First-principles data

At the r²SCAN+rVV10 level, a surface Co atom (bonded to 9 Co, and to S of the adsorbate; 0.1 Å above the adsorbate-free surface's top heavy atom; one of 2 alike) beside intact adsorbed BuSH on adsorbate-free Co (0001) facet (coverage 1.19 × 10¹⁴ cm⁻²) (remark: at best metastable, as a reacted form is lower) shows a lower end of the Co–Co bond-length range of 2.43 Å, a largest bonded Co–Co distance of 2.54 Å and a bond length between surface Co and adsorbate S of 2.23 Å.